B2GP-PLYP-D3(BJ)//ωB97X-D3(BJ) predicts that the gas-phase dissociative ionization e⁻ + W(C2H4)(CO)4 → W(CO)4⁺ + C2H4 + 2 e⁻ (remark: not checked against measurements) has a thermochemical threshold at 0 K of 10.10 eV. CCSD(T)//ωB97X-D3(BJ) gives gas-phase negative ion formation via e⁻ + MoSF$_2$ → MoF$_2$⁻ + S (remark: not checked against measurements; a large triples correction; a ground state's spin is unsure) a thermochemical threshold at 0 K of 3.27 eV. PBE0-D3(BJ)//ωB97X-D3(BJ) gives the gas-phase dissociative ionization e⁻ + ZnCl2(py) → ZnCl2⁺ + pyridine + 2 e⁻ (py: pyridine) (remark: not checked against measurements) a thermochemical threshold at 0 K of 12.55 eV. B2GP-PLYP-D3(BJ)//ωB97X-D3(BJ) predicts that the gas-phase dissociative electron attachment e⁻ + HfClBr3 → HfClBr2⁻ + Br (remark: not checked against measurements) has a thermochemical threshold at 0 K of 3.27 eV. ωB97M-V//ωB97X-D3(BJ) gives the reaction NbFCl(g) + e⁻ → NbF⁺(g) + Cl(g) + 2e⁻ (remark: not checked against measurements) a thermochemical threshold at 0 K of 12.30 eV. PBE0-D3(BJ)//ωB97X-D3(BJ) predicts that the gas-phase dissociative ionization e⁻ + PdH(acac) → Pd(acac)⁺ + H + 2 e⁻ (acac: acetylacetonato) (remark: not checked against measurements) has a thermochemical threshold at 0 K of 9.62 eV. CCSD(T)//ωB97X-D3(BJ) gives gas-phase negative ion formation via e⁻ + MoO$_2$ClBr → MoO$_2$Br⁻ + Cl (remark: not checked against measurements; some of this molecule's thresholds have a large triples correction; a ground state's spin is unsure) a thermochemical threshold at 0 K of 1.70 eV. CCSD(T)//ωB97X-D3(BJ) gives the electron-attachment-induced cleavage of vapor-phase AlF$_2$Cl into neutral AlFCl and the atomic fluorine anion (remark: not checked against measurements) a thermochemical threshold at 0 K of 3.34 eV. CCSD(T)//ωB97X-D3(BJ) gives the gas-phase dissociative electron attachment e⁻ + HNC → CN + H⁻ (parent molecule: hydrogen isocyanide) (remark: not checked against measurements) a thermochemical threshold at 0 K of 4.04 eV. B2GP-PLYP-D3(BJ)//ωB97X-D3(BJ) predicts that the gas-phase dissociative ionization e⁻ + B(OH)2 → B(OH) + OH⁺ + 2 e⁻ (remark: not checked against measurements) has a thermochemical threshold at 0 K of 17.18 eV. ωB97M-V//ωB97X-D3(BJ) predicts that the gas-phase electron-impact dissociative ionization SnH$_3$Cl + e⁻ → H⁺ + SnH$_2$Cl + 2e⁻ (remark: not checked against measurements) has a thermochemical threshold at 0 K of 16.59 eV. ωB97M-V//ωB97X-D3(BJ) predicts that the gas-phase dissociative electron attachment e⁻ + (SiMe2OMe)2O → CH3Si(O)(CH3)OSi(CH3)2OCH3⁻ + CH3 (parent molecule: 1,3-dimethoxytetramethyldisiloxane) (remark: not checked against measurements) has a thermochemical threshold at 0 K of 0.61 eV. PBE0-D3(BJ)//ωB97X-D3(BJ) predicts that the gas-phase reaction e + C$_2$F$_3$Cl → CF$_2$⁺ + CFCl + 2e (parent molecule: chlorotrifluoroethylene) has a thermochemical threshold at 0 K of 14.98 eV. PBE0-D3(BJ)//ωB97X-D3(BJ) gives the gas-phase dissociative ionization e⁻ + AlMe3(PH3) → AlMe2(PH3) + CH3⁺ + 2 e⁻ (remark: not checked against measurements) a thermochemical threshold at 0 K of 13.34 eV. r²SCAN-D4//ωB97X-D3(BJ) gives Cl⁻ formation from gaseous CF$_2$ClCF$_2$Cl by electron-induced ion-pair dissociation, leaving CF$_2$ClCF$_2$⁺ (parent molecule: 1,2-dichlorotetrafluoroethane) (remark: not checked against measurements) a thermochemical threshold at 0 K of 8.81 eV. r²SCAN-D4//ωB97X-D3(BJ) gives non-resonant production of the fragment ion pair Fe⁺ + NO⁻ by electron impact on gaseous Fe(NO) (remark: not checked against measurements; a ground state's spin is unsure) a thermochemical threshold at 0 K of 9.37 eV. B2GP-PLYP-D3(BJ)//ωB97X-D3(BJ) gives the gas-phase electron-impact dissociative ionization GaHF$_2$ + e⁻ → H⁺ + GaF$_2$ + 2e⁻ (remark: not checked against measurements) a thermochemical threshold at 0 K of 16.91 eV. B2GP-PLYP-D3(BJ)//ωB97X-D3(BJ) predicts that the reaction BF(NH$_2$)$_2$(g) + e⁻ → B(NH$_2$)$_2$⁺(g) + F(g) + 2e⁻ (remark: not checked against measurements) has a thermochemical threshold at 0 K of 12.94 eV. B2GP-PLYP-D3(BJ)//ωB97X-D3(BJ) gives fragmentation of a free TeCl molecule into atomic tellurium and the Cl⁻ anion upon electron capture (remark: not checked against measurements) a thermochemical threshold at 0 K of -0.94 eV. ωB97M-V//ωB97X-D3(BJ) gives the gas-phase dissociative ionization e⁻ + RuMe3 → RuMe2 + CH3⁺ + 2 e⁻ (remark: not checked against measurements) a thermochemical threshold at 0 K of 12.14 eV. PBE0-D3(BJ)//ωB97X-D3(BJ) gives the gas-phase dissociative electron attachment e⁻ + tBuOH → OtBu⁻ + H (parent molecule: tert-butanol) (remark: not checked against measurements) a thermochemical threshold at 0 K of 2.63 eV. B2GP-PLYP-D3(BJ)//ωB97X-D3(BJ) gives the gas-phase dissociative ionization e⁻ + SiH2(NMe2)2 → SiH(NMe2)2 + H⁺ + 2 e⁻ (remark: not checked against measurements) a thermochemical threshold at 0 K of 17.41 eV. ωB97M-V//ωB97X-D3(BJ) gives dissociative electron attachment to gas-phase RhCl(PF3)2 yielding Rh(PF3)2⁻ + Cl (remark: not checked against measurements) a thermochemical threshold at 0 K of 1.22 eV. B2GP-PLYP-D3(BJ)//ωB97X-D3(BJ) gives the gas-phase dissociative ionization e⁻ + Ta(O)Me2 → Ta(O)Me + CH3⁺ + 2 e⁻ (remark: not checked against measurements) a thermochemical threshold at 0 K of 13.13 eV. PBE0-D3(BJ)//ωB97X-D3(BJ) predicts that the reaction CHF$_2$Cl(g) + e⁻ → CF$_2$Cl⁺(g) + H(g) + 2e⁻ has a thermochemical threshold at 0 K of 12.65 eV. B2GP-PLYP-D3(BJ)//ωB97X-D3(BJ) predicts that the gas-phase dissociative ionization e⁻ + Ir(EtCp)(C2H4)2 → Ir(C2H4)2 + EtCp⁺ + 2 e⁻ (remark: not checked against measurements; a ground state's spin is unsure) has a thermochemical threshold at 0 K of 11.91 eV. ωB97M-V//ωB97X-D3(BJ) predicts that the gas-phase ion-pair formation e⁻ + AlMe2(SMe) → AlMe2⁺ + SMe⁻ + e⁻ (remark: not checked against measurements) has a thermochemical threshold at 0 K of 8.20 eV. B2GP-PLYP-D3(BJ)//ωB97X-D3(BJ) predicts that the reaction IrO$_2$(OH)$_2$(g) + e⁻ → IrO(OH)$_2$⁺(g) + O(g) + 2e⁻ (remark: not checked against measurements) has a thermochemical threshold at 0 K of 12.31 eV. B2GP-PLYP-D3(BJ)//ωB97X-D3(BJ) predicts that the reaction NHCl(g) + e⁻ → NH⁺(g) + Cl(g) + 2e⁻ (remark: not checked against measurements; a ground state's spin is unsure) has a thermochemical threshold at 0 K of 16.04 eV. B2GP-PLYP-D3(BJ)//ωB97X-D3(BJ) gives the gas-phase ion-pair formation e⁻ + Ru(CO)2(N2) → Ru(CO)2⁻ + N2⁺ + e⁻ (remark: not checked against measurements) a thermochemical threshold at 0 K of 15.12 eV. B2GP-PLYP-D3(BJ)//ωB97X-D3(BJ) gives the gas-phase dissociative ionization e⁻ + SnMe3I → SnMe2I⁺ + CH3 + 2 e⁻ (remark: not checked against measurements) a thermochemical threshold at 0 K of 9.58 eV. r²SCAN-D4//ωB97X-D3(BJ) gives the electron-attachment-induced cleavage of vapor-phase SnH$_2$(CO) into neutral SnH(CO) and the atomic hydrogen anion (remark: not checked against measurements) a thermochemical threshold at 0 K of 1.68 eV.